Compound; Space group; System; Theory; Remark; Hole eff. mass (directional harmonic avg.) [mₑ]
ThGeO₄; I4₁/a; +1.5% biaxial strain parallel to (001); DFT-LDA; doubtful; 1.729